Simulation summary

Calculations on tetragonal Sn₂AlIn (P4/mmm) with DFT (PBEsol) yield a ΔHf of 0.05 eV atom⁻¹.
Calculations on tetragonal magnesium boronitride (P4/mmm) (uniaxial strain ε = +1.2% along [110]) with M06 yield a theoretical energy band gap of 2.39 eV.